Crystal & Symmetry & Functional & Remark & Result \\
\hline
MgPd$_{2}$Zn & #123 & PET-OMAD-S (machine-learned potential) & - & c$_{44}$ 73.70 GPa; isotropic Poisson ratio (VRH) 0.323; longitudinal sound velocity v$_{l}$ (polycrystalline) 4.611 km s⁻¹; isotropic aggregate V$_{S}$ 2.360 km s⁻¹; elastic Debye temperature θ$_{D}$ 321.9 K \\
Co$_{2}$AgAl$_{4}$ & #166 & EAM (force field) & doubtful: it relaxed to a cell whose proportions differ from the given one's by over 8% & c$_{44}$ 35.64 GPa; isotropic Poisson ratio (VRH) 0.329; longitudinal sound velocity v$_{l}$ (polycrystalline) 5.553 km s⁻¹; isotropic aggregate V$_{S}$ 2.804 km s⁻¹; elastic Debye temperature θ$_{D}$ 379.0 K \\
Ba3IrO7 & P4/mbm & SevenNet-0 (machine-learned potential) & - & c$_{44}$ 38.31 GPa; isotropic Poisson ratio (VRH) 0.351 \\
La2Al2Se & R-3m & SevenNet-0 (machine-learned potential) & - & c$_{44}$ 32.13 GPa; isotropic Poisson ratio (VRH) 0.334; longitudinal sound velocity v$_{l}$ (polycrystalline) 4.549 km s⁻¹; isotropic aggregate V$_{S}$ 2.269 km s⁻¹; elastic Debye temperature θ$_{D}$ 252.3 K \\